DFT results

| formula | space group | system | theory | computed bandgap [eV] |
|---|---|---|---|---|
| Ti2Pt2GeSi | R3m | -2.25% uniaxial strain along [0001] | GW (G0W0@r2SCAN) | 1.22 |
| Ba2SrO3 | No. 164 | - | LDA | 2.11 |
| La3AuAl3Si2 | No. 189 | - | PBEsol | 0.00 |
| Mo6RhAg | No. 200 | - | r2SCAN | 0.00 |
| Mg2TaN3 | No. 36 | - | DD-r2SCANH | 4.84 |
| ZnInNO | No. 26 | - | HSE06 | 1.34 |
| ordered BeCdSe1.5S0.5 | No. 8 | using the Be2Zn2Se3S cell parameters | DD-r2SCANH | 3.47 |
| NaB2NbO6 | No. 148 | - | GW (G0W0@HSE06) | 5.93 |